Simulation summary

crystal	symmetry	functional	result
Ni<sub>6</sub>Ca<sub>2</sub>As<sub>5</sub>	I4/mmm, No. 139	r2SCAN	bulk modulus B<sub>0</sub> 105 GPa
Be<sub>2</sub>ZnSe<sub>3</sub>	Cc, No. 9	r²SCAN+rVV10	theoretical density 4.74 g/cm3; energy above the lowest-energy combination of other phases 12 meV atom⁻¹; atomisation energy per atom 3.82 eV per atom